DFT results

Calculations on the aqueous cleavage of the Zn-O bond of Zn(OH)(H2O)2-OZn(OH)(H2O)2 (a cluster model of an oxide of In, Ga, Zn or Sn, such as IGZO or ITO) by HF (3 further explicit waters, etchant at 1 mol/L, a path on which the metal first binds the new group) with LC-ωPBE-D3(BJ)/SMD//B3LYP-D4 (remark: this method missed its lab check; the change with temperature is unreliable; the metal has fewer neighbors than in many solids, so may react far more easily than its film; the metal may hold too few waters; ωB97M-V's barriers on metals are below measured ones; forms with a further bridge, which can be much lower, were left out) yield a log10 of the Eyring rate constant per bond (s⁻¹) at 80 °C and 1 M etchant of 6.9.
With r2SCAN-D4//ωB97X-D3(BJ), we obtain for the gas-phase dissociative ionization e⁻ + GaH(OMe) → Ga(OMe)⁺ + H + 2 e⁻ (remark: not checked against measurements) a 0 K thermochemical threshold energy of 10.14 eV.
Calculations on the dissociative attachment process e + WSF3 → S⁻ + WF3 in the gas phase with B2GP-PLYP-D3(BJ)//ωB97X-D3(BJ) (remark: not checked against measurements; a ground state's spin is unsure) yield a 0 K thermochemical threshold energy of 3.12 eV.
With r2SCAN+rVV10, we obtain for the reaction [C5HF6O2]* + HfCl4 → Cl* + [C5HF6O2]HfCl3 at a full inhibitor layer of hexafluoroacetylacetone (enol) (bound by Hhfac + NH2* → C5HO2F6* + NH3; 1.7 per nm²) on amorphous Si3N4, surface groups: 4.3 NH2/nm² + 4.3 NH/nm² (1.16 nm² supercell) (remark: one patch of a glass that a learned potential made; the slab has a lower form) a d(Hf–O) of the reacting pair at the TS of 2.63 angstrom, a d(Cl–Si) of the reacting pair at the TS of 3.70 angstrom, a d(Hf–Cl) of the reacting pair at the TS of 2.37 angstrom and a d(O–Si) of the reacting pair at the TS of 2.69 angstrom.
With optB88-vdW//rev-vdW-DF2, we obtain for cyclic CCHCHCHCHCH adsorbed on Al-terminated RuAl(100) (remark: the same calculation in rev-vdW-DF2 missed its lab check) a formation energy relative to CH4(g) and H2(g) of 5.91 eV.
Calculations on an O atom (neighbours Zn at 2.02 Å (which has 4 O), In at 2.11 Å (5 O), In at 2.12 Å (5 O), In at 2.27 Å (5 O); 2.54 Å from the defect) at an O vacancy (charge +2; the missing O was bonded to 3 In; nearest metals In at 2.1 Å, In at 2.2 Å, In at 2.2 Å, Zn at 3.0 Å and In at 3.2 Å) in amorphous InGaZnO4 with HSE06 ΔSCF on r2SCAN geometries (remark: not checked against measurements; a learned potential made the glass; without the cell's charged background, about 0.2 eV higher per unit of positive charge) yield an O 1s core-level shift (CLS) from the mean O binding energy in the pristine film of 0.37 eV.
With DFT (r2SCAN), we obtain for Na on Hf's site in HfZrO4 (Cmmm) a distance between Na and its nearest neighbor O in the -1 charge state of 2.12 angstrom, a distance of the Na atom from the lattice site, charge -1 of 0.28 angstrom, a distance between Na and its nearest neighbor O in the -2 charge state of 2.20 angstrom and a distance of the Na atom from the lattice site, charge -2 of 0.06 angstrom.
With r2SCAN+rVV10, we obtain for the reaction SiHCl3(g) → SiCl3* + H* (dissociative adsorption) at the two atoms of one dimer (bare Ge and bare Ge) on bare Ge(001)-2×1 surface (2.56 nm² surface cell) a d(Si-Ge) of the new bond, product of 2.37 angstrom and a d(H-Ge) of the new bond, product of 1.54 angstrom.
With r2SCAN-D4//ωB97X-D3(BJ), we obtain for the dissociative attachment process e + CH2FCH2 → H⁻ + C2H3F in the gas phase (parent molecule: 2-fluoroethyl radical) (remark: not checked against measurements) a 0 K thermochemical threshold energy of 0.87 eV.
With PBEsol + Boltzmann transport with a constant mean free path, we obtain for RuSiTi (Ima2, no. 46) (after r2SCAN structural relaxation, unit cell with c < a < b) (remark: not checked against measurements) a transverse orbital magnetoresistance ratio averaged over three axes for field times mean free path of 100 T nm of 1.7 %, a transverse orbital magnetoresistance ratio averaged over three axes for field times mean free path of 1000 T nm of 42 %, an orbital LMR at B × MFP = 100 T nm (mean of three axes) of 0.67 % and an orbital LMR at B × MFP = 1000 T nm (mean of three axes) of 14 %.
With CCSD(T)//ωB97X-D3(BJ), we obtain for the gas-phase ion-pair dissociation e⁻ + OsO2F2 → OsOF2⁺ + O⁻ + e⁻ (remark: not checked against measurements; some of this molecule's thresholds have a large triples correction) a 0 K thermochemical threshold energy of 13.19 eV.
Calculations on a free-standing 1.82 nm thick (110) film of NiAl (Pm-3m) (9 atomic layers, with 8.6 H atoms/nm² adsorbed in an ordered layer on the top face) with RPBE on rescaled r2SCAN geometries (remark: not checked against measurements) yield an E_ads per H atom (vs. ½ H2, negative = exothermic, ZPE excluded) of -0.16 eV.
With r2SCAN+rVV10, we obtain for the reaction SiH2Cl2(g) → SiH2Cl* + Cl* (dissociative adsorption; SiH2Cl goes to the Ge atom and Cl to the Si atom) at the two atoms of one dimer (bare Ge and bare Si) on otherwise H-saturated Ge(001)(2×1) (2.56 nm² surface cell) a TS distance between the Si and Ge atoms that become bonded of 2.88 angstrom, a TS distance between the Cl and Si atoms that become bonded of 2.35 angstrom, a R(Si-Cl) in the transition-state geometry, bond broken of 2.21 angstrom and a lower bound on the magnitude of the imaginary frequency at the transition state of 62 cm-1.
With r2SCAN+rVV10, we obtain for an O atom (in a molecule with no bond to the surface; bonded to C; one of 2 alike) of intact adsorbed CoCp(CO)2 on α-cristobalite SiO2(101) surface with 4.9 single silanol groups per nm² (surface concentration Γ = 0.61 nm⁻²) a d_O-C of 1.15 angstrom and a height h above the top non-H atom of the adsorbate-free slab of 2.9 angstrom.
With PBE0-D3(BJ)//ωB97X-D3(BJ), we obtain for the gas-phase dissociative electron attachment e⁻ + Rh(Me-amd)(C2H4) → Rh(Me-amd)⁻ + C2H4 (Me-amd: N,N'-dimethylacetamidinato) (remark: not checked against measurements; a ground state's spin is unsure) a 0 K thermochemical threshold energy of 1.64 eV.
With r2SCAN + harmonic transition-state theory, we obtain for a Ge dangling bond bonded to two O atoms and one Ge atom near the interface between GeO2 and Ge(001) in model 2 (1.1 Å into the amorphous GeO2 from interface 1, total charge 0, reaction: Ge• + H2 → Ge-H + H) (remark: one path at one site in one model; only H's modes are counted; no tunnelling; not checked against measurements) a deuterium kinetic isotope effect (kH/kD) on the forward rate constant at 125 °C of 4.2 and a deuterium kinetic isotope effect (kH/kD) on the forward rate constant at 400 °C of 2.7.